Computed values

- Al(CH₃)F₂/Ni₂Al₃(101̄1) (Al-terminated): detailed balance with unit sticking on rev-vdW-DF2 (remark: this method missed its lab check on binding energies) log10 of the desorption rate constant in s⁻¹ (200 °C) -6.6, log10 of the desorption rate constant in s⁻¹ (300 °C) -2.5, log10 of the desorption rate constant in s⁻¹ (400 °C) 0.4
- CH₃CH(CH₃)NC(CH₃)NC(CH₃)CH₃/NiAl(100) (Al-terminated): detailed balance with unit sticking on RPBE//rev-vdW-DF2 (remark: the same calculation in rev-vdW-DF2 missed its lab check on binding energies) log10 of the desorption rate constant in s⁻¹ (200 °C) 2.0, log10 of the desorption rate constant in s⁻¹ (300 °C) 5.2, log10 of the desorption rate constant in s⁻¹ (400 °C) 7.4
- Al(EtCp) adsorbed on Al/Ru-terminated RuAl(110): detailed balance with unit sticking on rev-vdW-DF2 (remark: this method missed its lab check on binding energies) log10 of the desorption rate constant in s⁻¹ (200 °C) -15.7, log10 of the desorption rate constant in s⁻¹ (300 °C) -9.8, log10 of the desorption rate constant in s⁻¹ (400 °C) -5.7
- Al(C₂H₅)F₂* on Al-terminated D0₂₃ (tI16) ZrAl₃(110): detailed balance with unit sticking on optB88-vdW//rev-vdW-DF2 (remark: the same calculation in rev-vdW-DF2 missed its lab check on binding energies) log10 of the desorption rate constant in s⁻¹ (200 °C) -3.8, log10 of the desorption rate constant in s⁻¹ (300 °C) 0.0, log10 of the desorption rate constant in s⁻¹ (400 °C) 2.6
- SiCl2F2 adsorbed on Co/Si-terminated CoSi2(110): detailed balance with unit sticking on rev-vdW-DF2 (remark: this method missed its lab check on binding energies) log10 of the desorption rate constant in s⁻¹ (200 °C) 13.0, log10 of the desorption rate constant in s⁻¹ (300 °C) 13.4, log10 of the desorption rate constant in s⁻¹ (400 °C) 13.7
- Al(N(CH3)2)2(Me-amd) adsorbed on Al-terminated θ-CuAl2(001), Me-amd: N,N'-dimethylacetamidinate: detailed balance with unit sticking on optB88-vdW//rev-vdW-DF2 (remark: the same calculation in rev-vdW-DF2 missed its lab check on binding energies) log10 of the desorption rate constant in s⁻¹ (300 °C) 0.7